Simulation summary

With PBEsol on HSE06 geometries, we obtain for interstitial H (charge +1; 0.2 Å into the monoclinic HfO2 from the interface; nearest its centre are H at 0.0 Å, O at 1.0 Å and O at 1.9 Å) in a stack of (001)-oriented monoclinic HfO$_{2}$ on amorphous SiO$_{2}$ (remark: atoms' shifts narrowly missed their lab check; one small model of the interface) an initial-state shift in the 1s binding energy of one oxygen atom caused by the defect centered 1.0 Å away of 1.42 eV, an initial-state shift in the 1s binding energy of one oxygen atom caused by the defect centered 1.9 Å away of 0.54 eV, an initial-state shift in the 1s binding energy of one oxygen atom caused by the defect centered 2.4 Å away of 0.29 eV, an initial-state shift in the 4f binding energy of one hafnium atom caused by the defect centered 2.6 Å away of 0.67 eV, an initial-state shift in the 4f binding energy of one hafnium atom caused by the defect centered 2.7 Å away of 0.72 eV and an initial-state shift in the 1s binding energy of one oxygen atom caused by the defect centered 2.8 Å away of 0.32 eV. Calculations on an O atom (bonded to 1 In and 2 Ga; 2.85 Å from the defect) at interstitial H (charge -1; as a hydroxyl; nearest metals Ga at 2.5 Å, Ga at 2.6 Å, Ga at 2.8 Å, Ga at 3.0 Å and Ga at 3.2 Å) in amorphous oxide of In and Ga in the atomic ratio 1:5 with HSE06 on r2SCAN geometries (remark: such values missed their lab check; a learned potential made the glass; metals trap two of the electrons, and in HSE06 such forms are almost never as stable as charge +1; includes a lasting rearrangement of the glass) yield a ¹⁷O quadrupolar coupling constant C_Q of 5.30 MHz. Calculations on acetylacetone (enol) adsorbed on β-Si3N4(0001) with 6.0 Si-H and 6.0 NH per nm² (coverage 0.67 per nm², intact) with r2SCAN+rVV10 yield a sum of the net atomic Bader charges over the adsorbate of -0.01 e and a VL shift upon adsorption of -0.39 eV. With HSE06, we obtain for N on O's site near the interface of amorphous Al2O3 on amorphous InGa3Zn2O8 (1.8 Å into the amorphous Al2O3 from interface 1, at a site bonded to 2 Al + 1 Ga) (remark: one site in one model; includes a wider rearrangement of the stack; this method missed its lab check) a thermodynamic charge-state transition energy (+2/+1) measured from the valence band top of amorphous InGa$_{3}$Zn$_{2}$O$_{8}$ of 1.83 eV, an E$_{c}$ − E(+2/+1), amorphous InGa$_{3}$Zn$_{2}$O$_{8}$ of 1.03 eV, a thermodynamic charge-state transition energy (+2/+1) measured from the valence band top of amorphous Al$_{2}$O$_{3}$ of 1.54 eV and an E$_{c}$ − E(+2/+1), amorphous Al$_{2}$O$_{3}$ of 3.90 eV. With rev-vdW-DF2, we obtain for the band of the rock of CH3 bonded to Si (mixed with the antisymmetric Si-C stretch of CH3 bonded to Si; motion of the slab's own bonds; the 2nd highest in wavenumber of 3 such; 5 modes per cell) at the reacting site after the step O-H* + HfCl4 → O-HfCl3* + HCl on (101)-oriented α-cristobalite SiO$_{2}$ with 2.4 O–TMS and 2.4 OH surface groups per 100 Å² (1.6 nm² cell) (remark: not checked against measurements; one of several forms of this termination; the product may have lower forms; less sure, as it couples to atoms that were held) an infrared intensity per cell for polarization perpendicular to the surface of 36 km/mol. Calculations on the band of the bend of OH bonded to two Hf (the 3rd highest in wavenumber of 5 such; 3 modes per cell) at the reacting site before the step O-H* + HfCl4 → O-HfCl3* + HCl on hydroxylated monoclinic HfO2(001), with 7.6 bridging OH per nm² (1.1 nm² cell) with rev-vdW-DF2 (remark: not checked against measurements; less sure, as it couples to atoms that were held) yield an infrared intensity per cell for polarization perpendicular to the surface of 35 km/mol. Calculations on an O atom (bonded to 1 In and 2 Ga; to 2 In and 1 Ga without the defect; 3.68 Å from the defect) at interstitial H (charge +1; as a hydroxyl; nearest metals Ga at 2.4 Å, Ga at 2.5 Å, Ga at 2.9 Å, Ga at 2.9 Å and In at 3.4 Å) in a-In–Ga–Zn–O with cation ratio In:Ga:Zn = 2:3:1 with LAK on r2SCAN geometries (remark: such values missed their lab check; a learned potential made the glass) yield a ¹⁷O quadrupolar coupling constant C_Q of -4.30 MHz. With TASK on r2SCAN+rVV10 geometries, we obtain for a ferroelectric Pca2_1 Hf$_{0.5}$Zr$_{0.5}$O$_{2}$(001) film sandwiched between W(110) electrodes under short-circuit conditions (8 cation planes thick, ordered alloy, bcc W strained to fit the film, abrupt single-domain model, polarization counted from cubic fluorite, with Pt in place of the metal of the electrode's first plane at its top interface, polarized toward the top interface) (remark: the same calculation in HSE06 missed its lab check; an electrode reconstructed) an n-type SBH (polarization away from the interface) of 2.11 eV, an n-type Schottky barrier with polarisation pointing towards the interface of 3.59 eV, a Φ$_{p}$ (P pointing away from the interface) of 3.29 eV and a p-type SBH (polarization into the interface) of 1.81 eV. With RPBE//r2SCAN+rVV10, we obtain for the reaction OH(surface) + HF(g) → F(surface) + H2O(g) on GaN(10$\bar{1}$0) with one OH on each top Ga and one H on each top N, after 6.1 OH per nm² are replaced by F (0.99 nm² cell) (remark: not checked against measurements) a coverage-averaged reaction energy, 0 → this coverage of -0.32 eV and an average ΔE of reaction over the coverage range from 4.1 per nm² to the present coverage of -0.31 eV. With rev-vdW-DF2//r2SCAN+rVV10, we obtain for the reaction HF(g) → F(surface) + 1/2 H2(g) on (11$\bar{2}$0) face of 4H-SiC, initially bare, after uptake of 14.9 F per square nanometre (1.07 nm² cell) (remark: r2SCAN+rVV10 missed its lab check on metals; a rebuilt layer, which a real surface needn't reach) a coverage-averaged reaction energy, 0 → this coverage of -1.49 eV. Calculations on a Zn atom (neighbours O at 1.88, 2.00 and 2.06 Å; H at 1.62 Å; nearest metal In at 3.02 Å; 1.62 Å from the defect) at an O vacancy holding one H (charge -1; as H on metal; the missing O was bonded to 3 In and 1 Zn; nearest metals In at 1.9 Å, Zn at 2.2 Å, In at 2.3 Å, In at 2.5 Å and Ga at 3.2 Å) in a-In–Ga–Zn–O with cation ratio In:Ga:Zn = 4:1:1 with r2SCAN (remark: not checked against measurements; a learned potential made the glass; it may ionize in a larger cell; metals trap two of the electrons, and in HSE06 such forms are almost never as stable as charge +1; without the cell's charged background, about 0.2 eV higher per unit of positive charge; with the core hole its sign may differ) yield a ΔE$_{B}$(Zn 1s, initial state) with respect to the pristine-film Zn average of 0.01 eV and an initial-state Zn 1s core-level binding energy shift relative to the same atom in the defect-free structure of 0.32 eV. With PBEsol on r2SCAN geometries, we obtain for Ge on Al's site in RhAl in Pm-3m (remark: not checked against measurements) a Ge impurity formation energy, referenced to bulk Ge and bulk Al of 1.63 eV. Calculations on the reaction YCl* + 2 F* → YF2Cl(g) at the added Y atom (originally bonded to 6 F) on YF$_{3}$(010) + 1 YF$_{3}$ unit (1.66 nm² cell) with HSE06-D3(BJ)//r2SCAN+rVV10 (remark: not checked against measurements) yield an energy required for desorption of the etch product of 3.31 eV. With r2SCAN+rVV10, we obtain for the band of the O-H stretch of hydrogen-bonded OH bonded to two Al (the lower in wavenumber of 2 such; one mode per cell) at the reacting site after the step O-H* + MoOCl4 → O-MoOCl3* + HCl on hydroxylated α-Al$_{2}$O$_{3}$(0001) (15.3 bridging OH/nm²) (1.4 nm² cell) (remark: such values missed their lab check in r2SCAN+rVV10; the product may have lower forms; rough for a hydrogen-bonded group) a ν$_{anh}$ (Morse estimate) of 3370 cm^-1. With r2SCAN+rVV10, we obtain for Li-B co-doped h-BN-like ZnO (4.17% Li, 4.17% B of cation sites), constrained to be planar (stress-free, one quasi-random Zn44Li2B2O48 cell) (remark: the same calculation in HSE06 missed its lab check) a computed energy gap (counting any defect levels) of 1.43 eV. Calculations on the La–W complex ($\mathrm{La_{Hf}}$–$\mathrm{W_{Hf}}$) in HfZrO$_{4}$ in #7 (polar orthorhombic phase, Hf and Zr in alternate (001) planes, charge -2, spin 3/2, about C1 symmetry, nucleus: O with 1 Hf at 2.01 Å and 2 Zr at 2.02 to 2.15 Å, 2.91 Å from the atom with the most spin) with DD-PBE0 on HSE06 geometries yield a ¹⁷O Fermi contact term of -6.81 MHz, a ¹⁷O anisotropic hfi parameter (A∥ − a)/2 of -0.77 MHz, a ¹⁷O nuclear quadrupole coupling e²Qq/h of -0.94 MHz and an integrated spin magnetization in the atom's Voronoi volume of 0.028 electrons. With dielectric-dependent range-separated hybrid r2SCAN, we obtain for aluminum ad-atom on a single freestanding sheet of 2H-phase WSe$_{2}$ (remark: a charge is only barely stable; such values missed their lab check) a charge-state transition level (0/-) referenced to the VBM of 2.44 eV, a charge-state transition level (0/-) under the CBM of 0.14 eV and a (0/-1) charge transition level relative to the vacuum level of -3.33 eV. With LAK on r2SCAN geometries, we obtain for Sb-substituted Si$_{3}$Ge (P-4m2, 0.521% of Si atoms replaced, dopant density 1.9×10²⁰ cm⁻³) (ordered alloy, periodic array of neutral dopants, site beside 2 Si and 2 Ge, at the undoped r2SCAN lattice, site symmetry mm2, no spin-orbit coupling) (remark: the same calculation in HSE06 missed its lab check; another form is close in energy, and other methods may prefer it) a computed change in the gap between the host-like VBM and CBM on doping of -0.014 eV. With RPBE//rev-vdW-DF2, we obtain for HCOOH* → HCO* + OH* on C$_{2}$H$_{5}$-precovered Ru(10$\bar{1}$5) (5.9 C$_{2}$H$_{5}$/nm²) (1.35 nm² cell) (remark: not checked against measurements; the layer rearranges into a higher form than its reference, and a lower one may exist; the layer rearranges into a lower form than its reference; the layer has a lower arrangement that the search missed; the search may have missed a lower arrangement of the layer) a ΔE$_{rxn}$ (species adsorbed separately) of -0.45 eV. Calculations on a free-standing (001) slab, 5.38 nm thick, of tetragonal Al$_{3}$Zr in #139 (D023 structure, 37 atomic layers, both faces Al-terminated and cut 2.14 Å above the next Al/Zr layer, 300 K, current along [110]) with PBEsol + non-self-consistent spin-orbit coupling on rescaled r2SCAN geometries (remark: not checked against measurements) yield a G$_{ball}$/W of 29.9 G₀/nm, a G$_{ballistic}$/A of 0.432 ×10¹⁵ S/m², a ballistic conductance per area normalized to the bulk value of 0.995 and a bulk-normalized conductivity (CRTA, same τ as bulk) of 0.931. Calculations on layered hexagonal (held flat) GaN with Mg on 8.33% of the cation sites and Zr on 8.33% of the cation sites (clamped to the wurtzite phase's (0001) plane at -2% biaxial strain, one quasi-random Ga40Mg4Zr4N48 cell) with PBEsol (remark: not checked against measurements) yield a unit-cell edge length a of 3.172 Å and a c-axis lattice parameter of 5.234 Å. With HSE06, we obtain for the Hf–Zn complex ($\mathrm{Hf_{Al}}$–$\mathrm{Zn_{Al}}$) in 2H-AlN (in its lowest form at each charge) (remark: not checked against measurements) a charge-state transition level (+/0) referenced to the VBM of 0.40 eV, a linear pressure coefficient of ε(+1/0) − E$_{VBM}$ of -2 meV/GPa and a pressure coefficient of the (+1/0) transition level relative to the conduction band, as depth below the CBM of 46 meV/GPa. Calculations on the gas-phase dissociative electron attachment e⁻ + RuCp2 → RuCp⁻ + Cp with CCSD(T)//ωB97X-D3(BJ) (remark: not checked against measurements; a large triples correction; a ground state's spin is unsure) yield a thermochemical threshold E$_{th}$(0 K) of 5.73 eV. With LAK on r2SCAN geometries, we obtain for an O atom (bonded to 4 Zn at 1.94 to 2.10 Å) in amorphous oxide of In and Zn in the atomic ratio 1:3 (defect-free, quenched sample 6) (remark: such values missed their lab check; a learned potential made the glass) a ¹⁷O quadrupolar coupling constant C_Q of 2.18 MHz. Calculations on tellurium on the silicon site at the undissociated screw dislocation in cubic Si in #227 (Burgers vector 1/2⟨110⟩, line along ⟨110⟩, core structure: glide set, reconstructed with a double period, one defect per 15.4 Å of line) with r2SCAN (remark: this method missed its lab check) yield a defect–dislocation binding energy at midgap E$_{F}$, q = +1 at the core and q = +2 in the bulk, positive for attraction of 0.91 eV, a defect–dislocation interaction energy at defect charge q = +2, with attraction counted as positive of 0.51 eV, a defect–dislocation interaction energy at defect charge q = +1, with attraction counted as positive of 0.94 eV and a defect–dislocation interaction energy at defect charge q = 0, with attraction counted as positive of 1.28 eV. With r2SCAN, we obtain for an extra Ni atom in amorphous Ta2O5 (charge 0, mean over cells) (remark: a learned potential made the glass) a Bader charge on the nickel (Ni) atom at the migration transition state of 0.47 e, a total spin magnetic moment at the top of the migration barrier of 0.0 Bohr magnetons, a minimum Ni–neighbour separation at the saddle point of the migration path of 1.83 Å and a network deformation energy of the glass in the activated state of the diffusion hop of 0.75 eV. Calculations on the removal of one surface atom as Ge(g) on (100) surface of Si$_{0.5}$Ge$_{0.5}$, reconstructed p(2×2) with buckled dimers and initially bare, after adsorbing 6.5 O per square nanometre (1.23 nm² cell) with r2SCAN+rVV10 (remark: not checked against measurements; a rebuilt layer, which a real surface needn't reach; an upper bound; one random arrangement of the alloy) yield an E$_{rem}$, lowest value among the sites found, any ligands sourced from the surface of 5.65 eV. With binary-encounter-Bethe (BEB) theory on Hartree-Fock orbitals with an ωB97M-V threshold, we obtain for gaseous WOCl4(py) (name: tetrachlorooxo(pyridine)tungsten) (remark: not checked against measurements) a total electron ionization cross section at 100 eV of 27.2 Å², a total electron ionization cross section at 200 eV of 21.8 Å², a total electron ionization cross section at 500 eV of 12.9 Å² and a total electron ionization cross section at 1000 eV of 7.85 Å². Calculations on atomic F adsorbed on Si-terminated tetragonal WSi2(112) precovered with 14.5 F per nm² (1.24 nm² cell) with optB88-vdW//rev-vdW-DF2 (remark: the same calculation in rev-vdW-DF2 missed its lab check on clean surfaces; the surface itself rearranges; the layer rearranges into a lower form than its reference; may include a further rebuilding of the surface) yield an adsorption energy E$_{ads}$ (negative = bound) of -4.24 eV and a ΔE$_{ads}$ relative to the clean surface (positive = weaker adsorption) of 1.39 eV. Calculations on the aqueous-phase hydrolysis of the Si-Ge linkage by water in the SiF$_{3}$-GeH$_{3}$ cluster representing SiGe (3 further explicit waters, in pure water, associative path) with PBE0-D3(BJ)/SMD//B3LYP-D4 (remark: this method missed its lab check) yield a ΔG(separated reactants → product complex) at 25 °C of -67.3 kJ/mol. Calculations on the F–P complex ($\mathrm{F_{O}}$–$\mathrm{P_{Si}}$) in tetragonal ZrSiO$_{4}$ in #141 (charge +1, spin 1/2, about Cs symmetry, nucleus: P with 3 O at 1.54 Å, part of the defect and with the most spin) with HSE06 (remark: this charge is never the stable one; the isotropic part lacks core polarization) yield an eigenvalue of A(³¹P) closest to zero of 2249 MHz, an intermediate-magnitude principal value of the ³¹P hyperfine tensor of 2252 MHz and a ³¹P HFC A$_{zz}$ (principal value of largest magnitude) of 2767 MHz. With r2SCAN, we obtain for one additional S atom incorporated in an amorphous Ti$_{35}$Al$_{15}$N$_{50}$ matrix (in one cell, at the most stable site, with nearby atoms Ti 2.35, Ti 2.39, Ti 2.45, Ti 2.50, Al 2.54, Ti 2.60 Å away) (remark: a most stable site has a host atom moved to another place, and a lower one may have been missed; a learned potential made the glass) a S vibrational frequency (frozen host, lowest of three modes) of 212 cm^-1, a second-highest of the three vibrational frequencies of S in the frozen host of 324 cm^-1 and a S vibrational frequency (frozen host, highest of three modes) of 416 cm^-1.